Compound  Symmetry  Method  Result
K2IrS2  Immm  DFT (r2SCAN)  average volume per atom 24.1 A^3/atom
Sc3Ni2Zn9  Immm, no. 71  DFT (r2SCAN)  Re εr at 633 nm wavelength -7.5; imaginary part of the dielectric function at 633 nm 15
LaNiSn3  Pmn2_1, no. 31  DFT (r2SCAN)  occupation n_5d per La atom 2.3; normalized first moment of the occupied La 5d projected density of states about EF -2.81 eV; occupation n_4f per La atom 0.2; normalized first moment of the occupied La 4f projected density of states about EF -1.52 eV; occupation n_3d per Ni atom 8.9; normalized first moment of the occupied Ni 3d projected density of states about EF -2.36 eV
ScPd  Pnma, no. 62  DFT (r2SCAN)  modulus of elasticity in shear 32.7 GPa; tensile modulus 89.2 GPa; Poisson's ratio σ 0.36; theoretical density 6.80 g/cm3; K 104 GPa; elastic anisotropy index Aᵁ 0.44
BaNi2Rh  R-3m  DFT (r2SCAN)  reflectance at a wavelength of 450 nm 55 %; reflectance at a wavelength of 550 nm 57 %; reflectance at a wavelength of 633 nm 59 %; reflectance at a wavelength of 650 nm 60 %
bismuth indate  Pcca, no. 54  DFT (r2SCAN)  electron density-of-states effective mass 0.34 m₀; Nc at 300 K 4.9e+18 per cm³; energy separation to the next conduction band 1.57 eV; effective mass (holes) 2.2 m₀; hole density-of-states effective mass 3.2 m₀; effective density of states for holes at T = 300 K 1.4e+20 per cm³
Li2AgPuBr8  P-1, no. 2  r2SCAN+rVV10  electron density-of-states effective mass 4.2 m₀; Nc at 300 K 2.1e+20 per cm³; CB1–CB2 separation within the CBM spin channel 0.02 eV; effective mass (holes) 0.48 m₀; hole density-of-states effective mass 3.0 m₀; effective density of states for holes at T = 300 K 1.3e+20 per cm³
Th2Ge  I4/mcm  DFT (r2SCAN)  unscreened plasma energy of the conduction electrons 3.91 eV; smallest principal Drude plasma energy ħω_p 3.50 eV; lowest volume plasmon energy Ep 14.15 eV; negative of the ratio of the real to the imaginary part of the permittivity at 633 nm 0.24; solar absorptivity of the opaque material 35 %; VLT (10 nm film) 16 %
Rb3LaPu2S6  C2/m  r2SCAN+rVV10  nearest-neighbour Pu–S distance 2.82 Å; nearest-neighbour La–S distance 2.90 Å; nearest-neighbour Rb–S distance 3.31 Å
PrNiB4  I4/mmm, no. 139  DFT (r2SCAN)  Fermi-level density of states 0.31 per eV per atom
Ca2MnTiO6  P2_1/c, no. 14  r2SCAN+U  second-order elastic constant C11 330 GPa; second-order elastic constant C12 136 GPa; second-order elastic constant C13 120 GPa; second-order elastic constant C22 325 GPa; second-order elastic constant C23 112 GPa; second-order elastic constant C33 358 GPa
Ti2Pd  Cmcm, no. 63  DFT (r2SCAN)  nearest-neighbour Ti–Pd distance 2.79 Å